Simulation summary

| Formula | Symmetry | Case | Theory | Remark | Result | experiment |
|---|---|---|---|---|---|---|
| chalcopyrite silver aluminum telluride | - | - | WC | doubtful: it includes the strain energy of another functional's geometry | E_form -0.29 eV atom⁻¹ | - |
| rutile HfO2 | P42/mnm | (001) surface, 8.0 Å film | HSE06 | - | theoretical Eg (direct) 4.629 eV | bulk HfO2 (phase not stated): smallest direct gap = 5.9 eV |
| ordered In₀.₅Ga₀.₂₅Al₀.₂₅P | R3m, rhombohedral | - | GGA-PBE | - | cell parameter a 4.051 angstrom; c-axis lattice parameter 39.79 angstrom | - |
| ordered W₀.₅Mo₀.₅O₃ | P4/n, tetragonal | neutral V_Mo, 32-atom cell | GGA-PBEsol | - | theoretical energy gap between occupied and unoccupied states 0.000 eV | - |